First-principles data

| Compound | Symmetry | Case | Theory | Remark | Result |
|---|---|---|---|---|---|
| BaPt2Sc2 | I4/mmm, No. 139 | neutral scandium antisite on the platinum site, 25-atom supercell, referenced to the pure elements | GGA-PBEsol | - | formation energy E_f 3.74 eV |
| MgRuCo2C | P4/mmm | neutral Mg-on-Co antisite, 30-atom cell | r²SCAN | - | electronic DOS in a window of about ±0.4 eV centered on the Fermi energy 0.575 states/eV per atom; spin polarization around the Fermi energy -51.15 %; net magnetic moment of the simulation cell (spin only) 9.904 Bohr magnetons; maximum spin magnetic moment on a single atom 1.324 Bohr magnetons |
| Cu3GeO4 | Pmn21, No. 31 | - | MACE-MPA-0 (machine-learned potential) | - | bulk elastic modulus 60 GPa |
| aluminum | I4/mmm, No. 139 | substitutional beryllium, substitution level 1/36 | r²SCAN | - | ΔE_sub 0.65 eV |
| Cu2HfSe3 | C2/m, No. 12 | (1 1 0) surface plane, 11.2 Å thin film | r2SCAN+SOC | doubtful: it includes the strain energy of another functional's geometry | surface energy per unit area 0.55 J/m2 |
| Hf2WTiC4 | R3m | (11-20) surface, 7.9 Å film | GGA-PBEsol | - | electronic DOS in a window of about ±0.2 eV centered on the Fermi energy 0.324 states/eV per atom |
| MnAlSi | I4mm | (110) surface, 6.4 Å film | optPBE-vdW | - | surface energy per unit area 1.80 J/m2 |
| AlCu2IrSc4 | R-3m, No. 166 | (10-10) surface plane, 4.0 Å thin film | r²SCAN | - | surface energy per unit area 1.61 J/m2 |
| CsCl-type cobalt monosilicide | Pm-3m, No. 221 | manganese-on-cobalt substitution, substitution level 1/16 | LDA | doubtful | ΔE_sub -0.20 eV |
| Hf2RuAl3 | P63/mmc | - | vdW-DF-cx | doubtful: it includes the strain energy of another functional's geometry | ΔEf -0.56 eV atom⁻¹ |
| GaMgN3Sn | Cc, No. 9 | neutral magnesium antisite on the tin site, 36-atom supercell, referenced to the pure elements | MS-B86bl | doubtful: it includes the strain energy of another functional's geometry | formation energy E_f 1.58 eV |
| S4ScTa | P2/m, No. 10 | nanosheet, 1-layer | rev-vdW-DF2 | - | ΔEf -1.39 eV atom⁻¹ |
| CoNi2Pt | P4mm, No. 99 | - | HSE | - | calculated electronic band gap 0.00 eV |
| Ag3Au | C2/m, No. 12 | (0 1 0) surface plane, 8.6 Å thin film | LDA | doubtful: it includes the strain energy of another functional's geometry | surface energy per unit area 1.60 J/m2 |
| MoSe8TaW2 | Cm, No. 8 | - | r2SCAN+D3(BJ) | - | electronic DOS in a window of about ±0.4 eV centered on the Fermi energy 0.253 states/eV per atom |
| BaO6W2 | C2/m, No. 12 | niobium-on-tungsten substitution, substitution level 1/8 | HSE | doubtful | calculated largest energy gap near the Fermi level 2.133 eV |
| skippenite (Bi2Se2Te) | R-3m, No. 166 | lithium-on-bismuth substitution, substitution level 1/14 | LDA | doubtful: it includes the strain energy of another functional's geometry | ΔE_sub -0.07 eV |
| SbSc2Te | P63/mmc, No. 194 | - | HSE12s | - | electronic DOS in a window of about ±0.2 eV centered on the Fermi energy 0.490 states/eV per atom |
| BaLaNiO6Ru | I-4, No. 82 | gallium-on-ruthenium substitution, substitution level 1/4 | HSE | doubtful | calculated largest energy gap near the Fermi level 1.039 eV |
| Cu3GaHf2 | Fmmm, No. 69 | neutral gallium antisite on the hafnium site (next to 10 Cu, 2 Ga and 2 Hf), supercell size: 36 atoms | r²SCAN | - | mean radial displacement of the defect's first coordination shell (positive outward) -0.013 Å; max. displacement of host atoms 0.092 Å |
| B2 RuTi | - | manganese-on-ruthenium substitution, substitution level 1/16 | GGA-PBEsol | doubtful: the average over energy may be far from the value at the Fermi level itself, and can even change the other way | electronic DOS in a window of about ±0.4 eV centered on the Fermi energy 0.290 states/eV per atom |
| AuCuZr | I4mm, No. 107 | (1 0 0) surface plane, 8.5 Å thin film | HSE | - | calculated electronic band gap 0.00 eV |
| Ag4BiSn | F-43m, No. 216 | neutral silver vacancy, supercell size: 24 atoms | r²SCAN | - | mean radial displacement of the defect's first coordination shell (positive outward) -0.087 Å; max. displacement of host atoms 0.332 Å |
| yttrium oxyorthogermanate | C2/c, No. 15 | zinc-on-germanium substitution, substitution level 1/4 | r²SCAN | - | net magnetic moment of the simulation cell (spin only) 2 Bohr magnetons; maximum spin magnetic moment on a single atom 0.505 Bohr magnetons |
| Fe4Ni5Rh4 | P-1, No. 2 | neutral iron antisite on the rhodium site, supercell size: 26 atoms | GGA-PBEsol | - | electronic DOS in a window of about ±0.4 eV centered on the Fermi energy 1.116 states/eV per atom; spin polarization around the Fermi energy -18.42 %; net magnetic moment of the simulation cell (spin only) 34.67 Bohr magnetons; maximum spin magnetic moment on a single atom 2.870 Bohr magnetons |
| B20 AlPt | - | manganese-on-platinum substitution, doped with 6.25% manganese | MS1 | - | electronic DOS in a window of about ±0.4 eV centered on the Fermi energy 0.185 states/eV per atom; spin polarization around the Fermi energy -35.86 %; net magnetic moment of the simulation cell (spin only) 3.962 Bohr magnetons; maximum spin magnetic moment on a single atom 3.599 Bohr magnetons |
| NbVIr6 | P-6m2 | - | HSE | - | calculated electronic band gap 0.00 eV |
| Be2MgP2 | P-3m1, No. 164 | (11-20) surface plane, 7.3 Å thin film | HSE | - | ionization energy 5.38 eV |
| GeTiV | P4/nmm, No. 129 | (1 0 1) surface plane, 9.5 Å thin film | GGA-PBEsol | - | E_vac − EF 3.23 eV |
| BaBe2N2 | I4/mcm, No. 140 | (1 0 1) surface plane, 9.3 Å thin film | PBEsol+D3(BJ) | - | ionization energy 3.14 eV |
| Zn4SnGeSi2As8 | P1 | - | GGA-PBEsol | - | V/N 22.7 Å³/atom |
| TiTaCo2Al4 | Pmm2 | Mo substituting for Ta, 1 in 4 | r²SCAN | - | ΔE_sub -0.19 eV |